lanthanum iridium indium antimonide La$_2$Ir$_4$InSb$_3$ in P$\bar{4}$m2, no. 115 / r²SCAN / permittivity at 633 nm (ε1) 5.2 / permittivity at 633 nm (ε2) 14